Simulation summary

formula, symmetry, system, functional, remark, electron affinity [eV]
SnZnSe2, R3m, "sheet, 1 layer", DFT (LDA), doubtful, 5.1
Hg2STe, R3m, "(11-20) surface, 8.7 Å film", PBE+D3, -, 4.4